First-principles data

Calculations on the bound He–vacancy pair, with the vacancy on the Al site, in Al₃Sc [Pm3̄m, No. 221] with PBEsol on rescaled r2SCAN geometries (remark: not checked against measurements) yield a log10 of the vacancies per host atom needed to trap half of the He (100 °C) of -22.2, a log10 of the vacancies per host atom needed to trap half of the He (400 °C) of -12.8 and a log10 of the vacancies per host atom needed to trap half of the He (800 °C) of -8.5.